Simulation summary

Calculations on the reaction Ru(PhEt)(chd)* + O* → Ru(cyclo[CH2CHCHCHCHCH])(PhEt)* + OH* on Ru(10-15) precovered with 5.9 O per nm² (1.69 nm² cell, PhEt: ethylbenzene, chd: 1,3-cyclohexadiene) with harmonic transition-state theory on RPBE//rev-vdW-DF2 (remark: a bond is so stretched that an adsorbate may be little more than its pieces; the layer rearranges into a higher form than its reference, and a lower one may exist; the barrier may be far too high, as the path may not begin at the reactant's lowest pose; the search may have missed a lower arrangement of the layer; a lower path, on which other bonds change too, may exist; only an estimate, as no saddle converged; may be too fast, as any rise to the separated fragments isn't counted) yield a 200 °C forward rate constant per site at unit coverages, log10(k/s⁻¹) of 1.6, a 300 °C forward rate constant per site at unit coverages, log10(k/s⁻¹) of 3.7 and a 400 °C forward rate constant per site at unit coverages, log10(k/s⁻¹) of 5.3.
With harmonic transition-state theory on rev-vdW-DF2, we obtain for *H2O + *F → *HF + *OH on Rh(100) (remark: this method missed its lab check on barriers; a lower minimum lies just before the saddle; no saddle was found on the path) a 200 °C forward rate constant per site at unit coverages, log10(k/s⁻¹) of 12.4, a 300 °C forward rate constant per site at unit coverages, log10(k/s⁻¹) of 12.7 and a 400 °C forward rate constant per site at unit coverages, log10(k/s⁻¹) of 12.9.
With harmonic transition-state theory on optB88-vdW//rev-vdW-DF2, we obtain for the reaction Mo(CH2CHCH2)Cp(CO)2* + H* → Mo(CH2CHCH2)(CO)2* + CpH* on Mo(321) precovered with 10.8 H per nm² (1.67 nm² of surface per periodic cell) (remark: the same calculation in rev-vdW-DF2 missed its lab check on clean surfaces' barriers; an adsorbate's ring lies on the surface, and has nearly left its metal; the barrier may be too high, as the path starts above the reactants' lowest state; a lower path, on which other bonds change too, may exist; the barrier may be too low, as DFT didn't follow the whole path; DFT didn't follow the whole path; may be too fast, as any rise to the separated fragments isn't counted) a 200 °C forward rate constant per site at unit coverages, log10(k/s⁻¹) of -4.0, a 300 °C forward rate constant per site at unit coverages, log10(k/s⁻¹) of -0.9 and a 400 °C forward rate constant per site at unit coverages, log10(k/s⁻¹) of 1.4.
Calculations on the dissociation of adsorbed N2O into adsorbed NO and N on the Ir(111) surface precovered with 1.9 MeCp ligands per nm² (1.61 nm² of surface per periodic cell) with harmonic transition-state theory on r2SCAN+rVV10//rev-vdW-DF2 (remark: the same calculation in rev-vdW-DF2 missed its lab check on clean surfaces' barriers; the barrier may be too high, as the path starts above the reactants' lowest state) yield a log₁₀ of the forward rate constant kf (s⁻¹) at 200 °C of 5.3, a log₁₀ of the forward rate constant kf (s⁻¹) at 300 °C of 6.7, a log₁₀ of the forward rate constant kf (s⁻¹) at 400 °C of 7.7, a log10 of the reverse rate coefficient in s⁻¹ per surface site at 300 °C, for unit coverages of the reacting species of -2.9 and a log10 of the probability of reaction per impinging gas molecule at 300 °C, provided the layer does not block it of -0.8.